First-principles data

Task: estimate the r²SCAN+rVV10 result for the etch step (*Si)(*SiH)SiF2 + HCl(g) → (*Si)SiClF2 + *SiH2 (HCl breaking the Si-Si chain bond; once the site has reacted with 1 HF) on Si(110), with one H on each top Si atom (1.25 nm² cell) (remark: not checked against measurements).
Answer: binding energy of the reactant to the surface (negative if bound) -0.21 eV, reaction energy ΔE_r (product relative to isolated reactants) -0.10 eV and reaction energy E_rxn of product formation at the best site located, referenced to infinitely separated reactants -0.22 eV